Calculated properties

When VRu3Ir2 in P1 is calculated with r2SCAN, the total magnetic moment per atom is 0.00 μB/atom.
When strontium orthotellurate (Sr$_{3}$TeO$_{6}$) in P-1, no. 2 is calculated with r2SCAN, the self-trapped electron level depth is 2.48 eV, the E$_{ST}$ (electron) is 0.88 eV and the self-trapping energy E$_{ST}$ of an electron polaron on a metal or metalloid atom is 0.88 eV.
When CdGe$_{5}$Te$_{6}$ in P3m1, no. 156 is calculated with r2SCAN+D4, the formation energy per atom is -0.08 eV atom⁻¹.
We ran r2SCAN on Tm$_{8}$Ru$_{3}$Pt$_{21}$ in Fm-3m, no. 225 (remark: 4f moments left out; the magnetic order is undecided) and found that its total magnetic moment per atom is 0.04 μB/atom.
We ran r2SCAN on Cu2SeS in P-3m1 and found that its formation energy per atom is -0.15 eV atom⁻¹.
When the (10-10) surface of KAc2Te3 in P63/mmc is calculated with r2SCAN+rVV10, the work function φ is 2.50 eV.
We ran PBEsol on YSGG (YSGG) and found that its surface energy weighted by Wulff facet area fractions is 1.49 J m⁻², its flatness of the equilibrium crystal habit is 1, its elongation of the equilibrium morphology is 1, its sphericity of the Wulff shape is 0.95 and its E$_{f}$ of a 5 nm nanoparticle is -2.916 eV atom⁻¹.
We ran r2SCAN on NaScHf$_{2}$S$_{6}$ in P-31m, no. 162 and found that its incompressibility is 31 GPa.
We ran r2SCAN on Zr15WN16 in Im-3m and found that its density ρ is 7.74 g/cm^3, its cohesive energy is 7.12 eV atom⁻¹ and its DOS at E$_{F}$ is 0.26 per eV per atom.
When Tl$_{2}$Mg$_{5}$Te$_{8}$ in I-4m2, no. 119 is calculated with HSE06, the calculated E$_{g}$ is 0.80 eV.
When Hf$_{2}$Ni$_{3}$Si$_{4}$(111) surface in Cmce, no. 64 (spin-paired calculation) is calculated with r2SCAN, the specific surface energy is 1.98 J m⁻².
When Nb$_{2}$CoAl$_{3}$ in Pmna, no. 53 is calculated with r2SCAN, the shear modulus of elasticity is 117 GPa and the Young's modulus (Y) is 284 GPa.
When CsAlSi in P4/nmm, no. 129 is calculated with r2SCAN, the average volume per atom is 29.2 Å³ per atom.
Experiment gives B2O3 (phase not stated) a band gap of 9.0 eV. When boron trioxide (B$_{2}$O$_{3}$) in R-3, no. 148 is calculated with HSE06, the calculated E$_{g}$ is 6.44 eV.
When YTeCl in Pnma, no. 62 is calculated with r2SCAN, the shear modulus of elasticity is 18 GPa and the Young's modulus (Y) is 47 GPa.
When PdIn$_{14}$Ge$_{6}$S$_{28}$(100) surface in P-1, no. 2 is calculated with r2SCAN, the specific surface energy is 0.30 J m⁻².
We ran r2SCAN+rVV10 on Cs2Sc2Te3S in P3m1 and found that its calculated E$_{g}$ is 0.78 eV.
We ran r2SCAN on the (012) surface of Hf4InGaN2 in Pmmn and found that its work function φ is 3.89 eV.
When In$_{3}$Ga$_{4}$O$_{9}$(AsO$_{4}$) in R-3, no. 148 is calculated with HSE06, the calculated E$_{g}$ is 2.56 eV.
When MgNiO$_{2}$ in P4/mmm, no. 123 is calculated with HSE06, the calculated E$_{g}$ is 4.74 eV.
We ran r2SCAN on PbIn$_{16}$Se$_{7}$S$_{16}$(11-1) surface in C2, no. 5 (remark: perhaps lowered by a distortion) and found that its specific surface energy is 0.38 J m⁻².
We ran HSEsol on LiZnGa$_{3}$As$_{4}$ in I222, no. 23 and found that its average volume per atom is 20.5 Å³ per atom.
We ran HSE06 on YCu$_{2}$ScTeSe$_{3}$ in P6$_{3}$mc, no. 186 and found that its average volume per atom is 23.8 Å³ per atom.
When CuNb$_{3}$O$_{8}$ in P2$_{1}$/c, no. 14 is calculated with r2SCAN, the formation energy per atom is -2.57 eV atom⁻¹.
When Pd5In2Ge in Pbam (slab: large) is calculated with r2SCAN, the r²SCAN adsorption energy difference ΔE_H* − ΔE_S* is 0.44 eV.
When WP (MnP-type, Pnma) is measured, the density is 12.3 g/cm³. We ran r2SCAN on tungsten phosphide (WP) in I4$_{1}$md, no. 109 and found that its density ρ is 12.32 g/cm^3, its signed distance to the hull of all other phases (positive above) is 45 meV/atom, its cohesive energy is 6.06 eV atom⁻¹ and its DOS at E$_{F}$ is 0.53 per eV per atom.
We ran r2SCAN+U+rVV10 on Ti7F27 in P1 (remark: the magnetic order is undecided) and found that its max. atomic moment is 0.61 μB, its magnetisation μ$_{0M}$ is 0.02 T and its lowest energy among non-FM spin configurations, referenced to FM is 0.0 meV per magnetic atom.
When InClF2 in P3_221 is calculated with HSE06, the calculated E$_{g}$ is 4.14 eV.
When ScMoO$_{2}$ in C2/c, no. 15 is calculated with r2SCAN+U, the max. atomic moment is 2.13 μB, the magnetisation μ$_{0M}$ is 0.00 T and the lowest energy among non-FM spin configurations, referenced to FM is -567 meV per magnetic atom.
When CuFeS2 (chalcopyrite, I-42d) is measured, the density is 4.18 g/cm³ (298 K). When copper iron sulfide (CuFeS$_{2}$) in P-4m2, no. 115 is calculated with r2SCAN, the density ρ is 4.24 g/cm^3, the signed distance to the hull of all other phases (positive above) is -37 meV/atom and the cohesive energy is 4.15 eV atom⁻¹.
When half-Heusler HfRhAs in F-43m is calculated with r2SCAN, the total magnetic moment per atom is 0.00 μB/atom.
We ran r2SCAN on Pd$_{2}$IrTe$_{3}$(103) surface in Pnma, no. 62 and found that its work function φ is 4.79 eV.